First-principles data

According to r²SCAN+rVV10, body-centered cubic Nb(110) deposited on monoclinic Ta₂O₅(100), coincidence cell 2 (remark: this method failed a lab check: work of separation) has a work of separation of 2.22 J/m². At the r²SCAN+rVV10 level, Fm-3m Ag(100) on I4/mmm Hf3Te2(001) shows a work of separation of 0.724 J/m², a shortest distance across of 2.86 Å and a contact potential of 0.276 eV.